DFT results

When an O vacancy in amorphous In-Al-Zn oxide (In:Al:Zn = 3:1:2) (24 sampled sites that can trap electrons, Fermi level at the conduction band minimum) is calculated with DD-PBE0 (remark: a learned potential made the glass; not checked against measurements), the share of sites whose stable charge is 0 is 71 % and the share of sites whose stable charge is +2 is 29 %.